Formula  Symmetry  Method  Average DOS within approximately ±0.2 eV of the Fermi level [states/eV per atom]
tetragonal potassium strontium niobium oxide (KSrNb$_2$O$_6$)  #123  r2SCAN  0.180